Computed values

1. ZrTiSn2Se8 (No. 156), point defect Bi_Sn (site 2 of 2), substituted fraction x = 1/6: SCAN+rVV10 (remark: doubtful: it includes the strain energy of another functional's geometry) energy of substitution 1.1 eV